According to TASK, the H interstitial near the interface between HfO₂/SiO₂ and Si₀.₅Ge₀.₅(001) strained to Si (3.0 Å into the amorphous SiO2 from interface 2, the first interface of SiO2 with HfO2, bonded to 1 O at charge +1, bonded to 1 Si at charge -1) (remark: one site in one model; one charge is only metastable; a lower state of another sort isn't counted; the same calculation in HSE06 missed its lab check) has a transition level above valence band of Si0.5Ge0.5 (+1/-1) of -0.75 eV.